{"compound": "ordered SrMg₀.₅Cd₁.₅SbBi", "space_group": "Cm", "method": "DFT (r2SCAN)", "energy of mixing from SrMg2SbBi and SrCd2SbBi in the P3m1 structure [meV/atom]": -1.745}